crystal & space group & system & method & remark & result \\
\hline
RhLaSiN & P4/nmm & - & GGA-PBEsol & without LO-TO splitting & highest phonon wavenumber at q = 0 (without LO–TO splitting) 777 1/cm \\
Ni₁₃Ti₃ & P-6m2 & Co incorporated on the Ni sublattice (Co_Ni) (next to 8 Ni and 4 Ti), 1 of 39 replaced & r²SCAN & doubtful & substitutional energy 0.38 eV \\
FeBaSi₃ & I4mm & neutral vacancy on the Si sublattice (V_Si) (5-fold site), 25-atom supercell & GGA-PBEsol & - & density of states N(E) averaged over approximately E_F ± 0.4 eV 0.724 states/eV per atom; spin polarisation in the vicinity of the Fermi level -15.64 %; net spin magnetization integrated over the cell 2.042 Bohr magnetons; highest spin magnetic moment among all atomic sites 1.730 Bohr magnetons \\
Cu₆YGe₂ & P4/mmm & neutral Cu-on-Ge antisite (Cu_Ge), pure-element reservoirs, 36-atom supercell & HSE & doubtful: it includes the strain energy of another functional's geometry & ΔE_f 0.75 eV \\